{"compound": "Ir", "space_group": "Fm-3m", "system": "Mn-C pair (Mn on Ir's site and interstitial C), 108-site supercell, 2.05 Å apart, sharing 4 host neighbours, C beside 5 Ir", "method": "r²SCAN", "relaxation volume difference ΔΩ_rel (pair minus sum of isolated defects) [Å^3]": -0.7, "maximum displacement d_max of the host atoms [Å]": 0.10, "QTAIM atomic charge q(Mn) [e]": 1.01, "nearest Mn–Ir separation [Å]": 2.65, "offset Δr(Mn) from the lattice site [Å]": 0.11, "QTAIM atomic charge q(C) [e]": -0.71}
{"compound": "RuAl", "space_group": "Pm-3m", "system": "Cu_Ru + C_i defect complex, CsCl-type structure, 108-site supercell, separation 4.70 Å, 1 shared host neighbour, C with 2 Al and 4 Ru neighbours", "method": "r²SCAN", "relaxation volume difference ΔΩ_rel (pair minus sum of isolated defects) [Å^3]": 0.0, "maximum displacement d_max of the host atoms [Å]": 0.43, "QTAIM atomic charge q(Cu) [e]": -0.72, "nearest Cu–Al separation [Å]": 2.63, "offset Δr(Cu) from the lattice site [Å]": 0.02, "QTAIM atomic charge q(C) [e]": -1.52}
{"compound": "Cu", "space_group": "Fm-3m", "system": "Co-P complex formed by replacing two Cu atoms with one Co and one P, 108-site cell, d_pair = 4.38 Å, site-to-site distance 4.37 Å, 2 host neighbors in common", "method": "r²SCAN", "relaxation volume difference ΔΩ_rel (pair minus sum of isolated defects) [Å^3]": -0.1, "maximum displacement d_max of the host atoms [Å]": 0.03, "QTAIM atomic charge q(Co) [e]": 0.20, "nearest Co–Cu separation [Å]": 2.53, "offset Δr(Co) from the lattice site [Å]": 0.00, "QTAIM atomic charge q(P) [e]": -0.57}
{"compound": "Mo", "space_group": "Im-3m", "system": "Ru-S pair (Ru on Mo's site and S on Mo's site), 108-site supercell, 3.27 Å apart, on lattice sites 3.15 Å apart, sharing 4 host neighbours", "method": "r²SCAN", "relaxation volume difference ΔΩ_rel (pair minus sum of isolated defects) [Å^3]": -0.5, "maximum displacement d_max of the host atoms [Å]": 0.06, "QTAIM atomic charge q(Ru) [e]": -0.83, "nearest Ru–Mo separation [Å]": 2.67, "offset Δr(Ru) from the lattice site [Å]": 0.15, "QTAIM atomic charge q(S) [e]": -1.05}